PaSc<sub>2</sub>Fe (Cmcm, No. 63), (023) surface, spin-paired calculation
functional: r2SCAN
surface formation energy: 1.36 J m-2

LiScVO<sub>4</sub> (Imma, No. 74)
functional: r2SCAN
shear modulus: 73 GPa
elastic modulus: 181 GPa

HoPtSi (Pnma, No. 62)
functional: r2SCAN
volume: 18.3 A^3/atom

BaZnOSe (Cmcm, No. 63), temperature: 300
functional: Boltzmann equation in r2SCAN
lattice thermal conductivity (κ<sub>xx</sub> + κ<sub>yy</sub> + κ<sub>zz</sub>)/3 at 300 K in r2SCAN: 2.2 W/(m K)
lowest directional κ<sub>L</sub> at 300 K (r2SCAN, phonon BTE): 1.50 W/(m K)
max-to-min anisotropy ratio of the phonon thermal conductivity at 300 K from r²SCAN BTE calculations: 1.99
mean fractional phonon linewidth at T = 300 K from r²SCAN Boltzmann transport calculations: 4.51 %
coherence fraction κ<sub>C</sub>/(κ<sub>P</sub> + κ<sub>C</sub>) at 300 K from r2SCAN BTE calculations: 10.12 %

CaRh<sub>2</sub>O<sub>4</sub> (Pnma, No. 62)
functional: r2SCAN
remark: without LO-TO splitting
highest optical phonon frequency at Γ: 663 cm⁻¹

Ba<sub>2</sub>NiO<sub>4</sub> (I4/mmm, No. 139)
functional: r2SCAN
mass density: 6.48 g/cm^3
ΔE vs. competing phases: 100 meV/atom
energy of cohesion: 4.96 eV atom⁻¹
density of states at the Fermi energy: 0.65 per eV per atom

Cu<sub>2</sub>SiS<sub>3</sub> (Cmc2<sub>1</sub>, No. 36), (010) surface
functional: r2SCAN+rVV10
surface formation energy: 0.56 J m-2

spinel ZnSc<sub>2</sub>S<sub>4</sub>, (310) surface
functional: r2SCAN
surface formation energy: 0.75 J m-2

Cu<sub>2</sub>BeSnTe<sub>4</sub> (I-4, No. 82)
functional: r2SCAN+rVV10
remark: without LO-TO splitting
highest optical phonon frequency at Γ: 431 cm⁻¹

Mg5In3 (Cmmm)
functional: optB86b-vdW
formation energy from the elements: -0.10 eV atom⁻¹

AuGaTeSe (Cc, No. 9)
functional: AMSET without the carriers' screening of phonons (r2SCAN's bands fitted to HSE06's, with spin-orbit coupling)
S (AMSET, n<sub>e</sub> = 10¹⁹ cm⁻³, T = 600 K): -358 uV/K
1/τ<sub>POP</sub> (electrons, pure crystal, 600 K): 53.5 per ps
relative contribution of polar optical phonons to electron scattering in the pure crystal at 600 K: 89 %

Ca4Sb2Te (I-42d)
functional: HSE06
computed band-gap energy: 1.89 eV